Simulation summary

When the etch step (*O)3SiF + HF(g) + H2O(g) → (*O)2SiF2 + *OH + H2O(g) (HF breaking the Si-O back bond, with H2O as the proton's relay; biaxially strained by +4%) on hydroxylated (101) surface of α-cristobalite SiO2 with 4.9 single silanol groups nm⁻² (1.76 nm² cell) is calculated with ωB97M-V//r2SCAN+rVV10 with a CCSD(T) cluster correction (remark: r2SCAN+rVV10 missed its lab check on barriers), the reaction barrier with respect to the adsorbed reactant is 1.12 eV, the saddle-point energy relative to the separated reactants is -0.08 eV, the reverse barrier height referenced to the adsorbed products is 0.80 eV and the overall barrier height with desorption, max(E_j − E_i) for state j after state i is 1.12 eV.